DFT results

Al1 Cl4 Li1 (space group I-4) | RPA@r2SCAN | E_form: -1.9 eV per atom